Computed values

We ran r2SCAN+rVV10 on an O atom (in CO; bonded to C; accepting an H bond from N) of reacted CO (turned into CH2NO (with NH2 from the slab, on Ga)) on GaN(10-10) with one NH2 on each surface Ga atom and one H on each surface N atom (coverage = 1.01/nm2) (remark: other products may be lower) and found that its bond length O-C is 1.23 Å, its hydrogen-bond length from H to its acceptor (accepted from N) is 2.08 Å and its height above the adsorbate-free surface's top heavy atom is 0.9 Å.
We ran r2SCAN ΔSCF on r2SCAN+rVV10 geometries on a surface O atom (bonded to H and 2 La, and to Ta of the adsorbate; donating an H bond to O; level with the adsorbate-free surface's top heavy atom) beside the adsorbed product of the step O-H* + Ta(NtBu)(NEt2)3 → O-Ta(NtBu)(NEt2)2* + HNEt2 on (0001) face of hexagonal-phase La2O3 after hydroxylation, with OH at an areal density of 10.0 nm⁻² (coverage = 0.83/nm2) (remark: its lab check passed, but had no case like this; one of several forms of this termination; the surface is metastable, as it has a lower form; the substrate's O line converged slowly; the product may have lower forms; a little less sure, as it converged slowly) and found that its core-level O 1s binding-energy shift (relative to the substrate's own line) is 2.45 eV and its final-state (screening) part of the O 1s shift (relative to the substrate's own line) is 1.11 eV.
We ran DD-PBE0 on HSE06 geometries on the sulfur–vacancy pair (VGe–SGe) in diamond-cubic germanium (at the measured lattice, charge -1, spin 1/2, about Cs symmetry, nucleus: Ge with 4 Ge at 2.45 to 2.46 Å, 4.33 Å from the atom with the most spin, mean of 2 alike) (remark: probably depends on the cell's size; sensitive to the k-mesh; the isotropic part lacks core polarization) and found that its isotropic ⁷³Ge hyperfine coupling a is -3.68 MHz and its axial ⁷³Ge hyperfine coupling b (A∥ = a + 2b) is -0.98 MHz.
We ran RPBE on r2SCAN geometries on Pd solute in AuAl2 (purple plague) [Fm-3m, cubic] (chemical potentials bounded by the elemental phases or spontaneous vacancy formation, competing compounds not considered) (remark: the same calculation in r2SCAN missed its lab check) and found that its equilibrium activation energy of diffusion by Al vacancies, from its most stable site (Au-rich) is 1.81 eV and its equilibrium activation energy of diffusion by Al vacancies, from its most stable site (Al-rich) is 4.31 eV.
When gaseous CH2 (name: methylene) is calculated with G0W0@ωB97X-D3(BJ)//ωB97X-D3(BJ) (remark: not checked against measurements), the binding energy of occupied level 1 (counted from the highest, with levels of like energy grouped) is 10.3 eV, the binding energy of occupied level 2 (counted from the highest, with levels of like energy grouped) is 11.4 eV, the binding energy of occupied level 3 (counted from the highest, with levels of like energy grouped) is 15.8 eV, the binding energy of occupied level 4 (counted from the highest, with levels of like energy grouped) is 16.6 eV, the binding energy of occupied level 5 (counted from the highest, with levels of like energy grouped) is 20.5 eV and the binding energy of occupied level 6 (counted from the highest, with levels of like energy grouped) is 22.7 eV.
We ran HSE06 hybrid DFT on a sodium–lithium defect pair (NaMg–LiMg) in rocksalt magnesium oxide (charge 0, spin 1, about C2v symmetry, nucleus: Mg with 6 O at 2.03 to 2.13 Å, 2.03 Å from the atom with the most spin, mean of 2 alike) (remark: HSE06, which gave the structure, may spread the hole too far; the isotropic part lacks core polarization) and found that its principal ²⁵Mg hyperfine value (smallest in size) is 1.49 MHz, its principal ²⁵Mg hyperfine value (middle in size) is 2.12 MHz and its principal ²⁵Mg hyperfine value (largest in size) is 2.14 MHz.
We ran r2SCAN meta-GGA on Ge on an interstitial site at the 90° Lomer dislocation in Si (silicon) [Fd-3m, cubic] (Burgers vector 1/2⟨110⟩, line along ⟨110⟩, glide plane (001), core structure: 5/7 ring, one defect per 15.4 Å of line) (remark: this method missed its lab check; the crystal between the cell's cores is strongly sheared) and found that its binding energy to the dislocation (positive if they attract, Fermi level 0.21 eV above the valence band) is 2.07 eV and its binding energy to the dislocation (positive if they attract, Fermi level 0.54 eV above the valence band) is 2.61 eV.
We ran r2SCAN ΔSCF on r2SCAN+rVV10 geometries on an O atom (in a molecule with no bond to the surface; bonded to B and C; accepting an H bond from O; one of 3 alike) of intact adsorbed B(OEt)3 on α-cristobalite SiO2(101) surface with 4.9 single silanol groups per nm² (coverage = 0.61/nm2) (remark: its lab check passed, but had no case like this) and found that its core-level O 1s binding energy (from the vacuum level of the adsorbate-free surface, calibrated to one measured line) is 538.80 eV, its core-level O 1s binding-energy shift (relative to the substrate's own line) is 0.83 eV, its initial-state part of the O 1s shift (relative to the substrate's own line) is 0.78 eV and its final-state (screening) part of the O 1s shift (relative to the substrate's own line) is 0.05 eV.
When an ordered monolayer of the phosphonic acid C12H27O3P (R-PO(OH)2 → RPO3H* + ½ H2, R = dodecyl) on bare CoSi2(111), ending in a Si-Co-Si trilayer (Γ = 4.1 molecules nm⁻², 2/cell) is calculated with optB88-vdW on rev-vdW-DF2 geometries (remark: not checked against measurements; noisy by about 0.05 eV), the work function of the uncoated surface is 5.32 eV.
We ran RPBE//rev-vdW-DF2 on the reaction CH2* → CH* + H* on Sc/Si-terminated ScSi(010) (axes c < a < b) (remark: not checked against measurements) and found that its reaction energy (each species adsorbed separately) is -0.18 eV.
We ran rev-vdW-DF2//r2SCAN+rVV10 on the reaction O-Si(OEt)3* + H2O → O-Si(OH)(OEt)2* + EtOH (co-reactant's ligand exchange; following O-H* + Si(OEt)4 → O-Si(OEt)3* + EtOH; the grafted Si is bonded to two O of the surface) on hydroxylated HfO2 (monoclinic) (-111), 2.3 terminal + 2.3 bridging OH/nm^2 (1.31 nm² slab cell) (remark: r2SCAN+rVV10 missed its lab check on barriers; a higher saddle may lie on the way; other bonds change too; the barrier may be largely the molecule's release from another site) and found that its reverse barrier (from the adsorbed products) is 0.49 eV.
When 2H-MoSe2 (P63/mmc) with 6.25% of the Se atoms replaced by Te (2.0×10²¹ cm⁻³) (non-SOC calculation, bulk layered phase, ordered array of charge-neutral dopants, undoped lattice constants from r2SCAN+rVV10) is calculated with HSE06 on r2SCAN+rVV10 geometries (remark: not checked against measurements), the shift of the valence band edge on doping (aligned at the host's cores) is 0.028 eV, the spectral weight kept by the valence band edge is 98 %, the share of the valence band edge on Te is 1.3 %, the shift of the conduction band edge on doping (aligned at the host's cores) is -0.037 eV, the spectral weight kept by the conduction band edge is 98 % and the share of the conduction band edge on Te is 4.3 %.
When a vacancy of Al in theta-Al2O3 [C2/m] (on the Al site with 4 O neighbours at a mean 1.77 Å, net spin 1 μB at charge -2 and 0 μB at charge -3) is calculated with HISS (remark: an unsure charge correction; such values missed their lab check), the emission width at 0 K (electron capture at charge -2) is 0.80 eV and the emission width at 0 K (hole capture at charge -3) is 0.80 eV.
When niobium on the boron site (NbB) in BN (boron nitride) [F-43m, cubic] is calculated with r2SCAN meta-GGA (remark: the spin is unsure), the unpaired electrons (charge +2) is 0.0, the unpaired electrons (charge +1) is 1, the unpaired electrons (charge 0) is 2, the local moment on the Nb atom (charge +1, in its PAW sphere) is 0.77 μB and the local moment on the Nb atom (charge 0, in its PAW sphere) is 1.49 μB.
We ran harmonic transition-state theory on RPBE//rev-vdW-DF2 on the reaction Ir(MeCp)(chd)* → Ir(cyclo[CH2CHCHCHCHCH])(MeCp)* + H* on Ir(111) precovered with 5.6 CO per nm² (1.61 nm² cell, chd: 1,3-cyclohexadiene) (remark: includes a transfer of charge that depends on the cell, and is probably overstated; may be too fast, as any rise to the separated fragments isn't counted; the reactant is unbound in this method, so this means little) and found that its log10 of the forward rate constant in s⁻¹ (200 °C) is 13.0, its log10 of the forward rate constant in s⁻¹ (300 °C) is 12.9 and its log10 of the forward rate constant in s⁻¹ (400 °C) is 12.8.
We ran GGA-PBEsol on Ni-site W at the Σ11 symmetric tilt grain boundary with (113) boundary plane and [1-10] tilt axis in fluorite NiSi2 (one impurity atom per 0.72 nm²) (remark: not checked against measurements; the cut leaves faces that lie above the crystal's plain ones) and found that its Rice-Wang change in the work of separation per solute atom (negative if embrittling) (solute left where the cleavage finds it) is 1.32 eV.
We ran r2SCAN-D4/SMD//B3LYP-D4 with no outer waters on the aqueous conversion of [Hg(SO4)2(H2O)4]²⁻ (octahedral, singlet, ligand bound by 2 sulfuryl O) to [Hg(SO4)2(H2O)2]²⁻ (seesaw, singlet, ligand bound by 2 sulfuryl O) (balanced by liquid water; ligand, in any protonation state: sulfate) (remark: not checked against measurements) and found that its standard Gibbs energy change at 25 °C is -6.8 kJ/mol.
When a V adatom on Pt(100) is calculated with r2SCAN+rVV10 (remark: functionals disagree on its spin), the distance to the nearest Pt atom (at the easiest hop's saddle) is 2.29 Å, the height above the clean surface's outermost atom (at the easiest hop's saddle) is 1.73 Å, the Bader charge (at the easiest hop's saddle) is 1.12 e and the magnitude of its Hirshfeld spin moment (at the easiest hop's saddle) is 2.22 μB.
When the reaction Ga(CH3)3(g) → Ga(CH3)2* + CH3* (dissociative adsorption; Ga(CH3)2 goes to the P atom and CH3 to the In atom) at two bonded surface atoms (bare In and bare P) on clean InP(111)A-2×2 (1.80 nm² cell) is calculated with HSE06-D3(BJ)//r2SCAN+rVV10 (remark: r2SCAN+rVV10 missed its lab check on barriers), the activation barrier (from the adsorbed state) is 0.16 eV, the transition-state energy (relative to the separated reactants) is -0.78 eV, the reverse barrier is 0.75 eV and the overall barrier (largest rise from any state to a later one) is 0.16 eV.
When Ti diffusion in the fcc Al matrix, away from grain boundaries is calculated with RPBE (remark: the same calculation in r2SCAN missed its lab check), the activation energy including any defect formation is 2.06 eV.
When a Si atom (bonded to 4 O at 1.58 to 1.78 Å; 2.8 Å from the defect's centre; 5.4 Å into the amorphous SiO2 from the interface) at an O vacancy (charge +2; 5.7 Å into the amorphous SiO2 from the interface) in a stack of amorphous SiO2 on amorphous InGaZnO4 (model 2) is calculated with r2SCAN ΔSCF on HSE06 geometries (remark: atoms' shifts narrowly missed their lab check; one small model of the interface; atoms move off their sites; the frozen core made Si's shifts 12% too large in test molecules), the core-level Si 2p binding-energy shift (relative to the same atom without the defect) is 2.18 eV.
When an O atom (neighbours Zn at 1.98 Å (which has 4 O), In at 2.16 Å (6 O), In at 2.19 Å (6 O), In at 2.30 Å (6 O)) in amorphous In-Zn-O with In:Zn = 2:1 (quenched structure 6, no defects) is calculated with LAK ΔSCF on r2SCAN geometries (remark: not checked against measurements; a learned potential made the glass), the core-level O 1s binding-energy shift (relative to its element's mean in the defect-free film) is -0.07 eV.
When iridium on the gallium site (IrGa) in ordered Ga0.875Al0.125As [F-43m, cubic] (atomically ordered alloy, substitution at the 4a Wyckoff site, 4 neighbouring As atoms, average site–As distance 2.46 Å) is calculated with DD-RSH-CAM (remark: spin-orbit coupling matters here, and is left out; less sure for a partly filled d or f shell), the transition level above valence band (+1/0) is 0.70 eV, the transition level below conduction band (+1/0) is 1.01 eV, the transition level above valence band (0/-1) is 0.99 eV and the transition level below conduction band (0/-1) is 0.72 eV.
We ran optB88-vdW//rev-vdW-DF2 on the reaction AlH3(N(CH3)3)* → AlH2(N(CH3)3)* + H* on Al-terminated RuAl(100) precovered with 1.9 dmbd per nm² (1.61 nm² cell, dmbd: 2,3-dimethylbutadiene) (remark: the same calculation in rev-vdW-DF2 missed its lab check on clean surfaces' barriers) and found that its activation barrier from the adsorbed reactant is 1.12 eV and its energy of the transition state relative to the gas-phase reactant is -1.00 eV.
We ran RPBE//rev-vdW-DF2 on the reaction ZrI4* + AlCl3* → AlCl3I* + ZrI3* on Al-terminated D023-ZrAl3(110) and found that its activation barrier from the separately adsorbed reactants is 2.12 eV.
When ruthenium on the zinc site (RuZn) in zincblende zinc sulfide is calculated with r2SCAN meta-GGA (remark: this charge state isn't settled), the Bader charge of the Ru atom (defect charge 0) is 0.66 e.
We ran r2SCAN + Landauer transport on Ti at the Σ5(001) twist GB in fcc Cu (on Cu sites, solute coverage 1.56 atoms/nm²) (remark: this method missed its lab check on pure metals' clean boundaries; what a magnetic solute adds depends strongly on the functional; the functionals differ on the solute's moment; may not be converged) and found that its specific resistance added to the clean boundary's is 0.252 fΩ m², its specific resistance is 0.410 fΩ m², its mean electron reflection probability is 31.2 % and its Landauer conductance per area is 0.7616 ×10¹⁵ S/m².
When the reaction SiH2* → SiH* + H* (decomposition of an adsorbed fragment; the group's H moves to a surface Ge atom that is two bonds from its site) bridging the two atoms of one dimer (Ge and Sn) on clean Ge(001)-(2×1) apart from the reaction site (2.56 nm² slab cell) is calculated with RPBE//r2SCAN+rVV10 (remark: r2SCAN+rVV10 missed its lab check on barriers; the surface rearranged as it relaxed), the activation barrier (largest rise from a minimum to a saddle) is 1.14 eV.
We ran HSE06 hybrid DFT on C on O's site next to Sn on In's site in bixbyite In2O3 [Ia-3] (charge 0, spin 1/2, on the In site with 6 O at a mean 2.18 Å, about C1 symmetry, nucleus: O with 4 In at 2.16 to 2.21 Å, 2.91 Å from the atom with the most spin) and found that its isotropic ¹⁷O hyperfine coupling a is -21.8 MHz, its axial ¹⁷O hyperfine coupling b (A∥ = a + 2b) is -6.86 MHz, its quadrupole coupling eQVzz/h of ¹⁷O is 1.11 MHz, its field-gradient asymmetry η is 0.50, its net spin on the atom (in its Voronoi cell) is 0.043 electrons and its net s spin on the atom (in its PAW sphere) is 0.003 electrons.
When a gallium–chlorine defect pair (GaSi–ClC) in 4H-silicon carbide (global-minimum configuration found for each charge state) is calculated with DD-r2SCAN (remark: not checked against measurements), the lowest principal value of the elastic dipole (positive if it expands the crystal) (charge 0) is 17.4 eV, the middle principal value of the elastic dipole (positive if it expands the crystal) (charge 0) is 22.5 eV and the highest principal value of the elastic dipole (positive if it expands the crystal) (charge 0) is 27.9 eV.
We ran r2SCAN with a full core hole on an O atom (neighbours Zn at 1.98 Å (which has 4 O), In at 2.06 Å (5 O), In at 2.10 Å (5 O); 2.53 Å from the defect) at an O vacancy (charge 0; the missing O was bonded to 2 In and 2 Zn; nearest metals In at 2.0 Å, Zn at 2.0 Å, Zn at 2.1 Å, In at 2.4 Å and Zn at 3.4 Å) in amorphous In-Zn-O with In:Zn = 1:2 (broadened by 1 eV, energy scale aligned to the experimental peak of ZnO) (remark: not checked against measurements; a learned potential made the glass; it may ionize in a larger cell) and found that its peak cross-section of the O K-edge absorption (1st of 3 peaks) is 0.92 Mb, its peak cross-section of the O K-edge absorption (2nd of 3 peaks) is 0.69 Mb and its peak cross-section of the O K-edge absorption (3rd of 3 peaks) is 0.53 Mb.
When an ordered monolayer of the amine C4H11N (R-NH2 → RNH2*, R = butyl) on Nb(110) (clean surface) (Γ = 4.34 molecules nm⁻², 1/cell) is calculated with optB88-vdW on rev-vdW-DF2 geometries (remark: not checked against measurements; noisy by about 0.05 eV), the work function of the uncoated surface is 4.71 eV.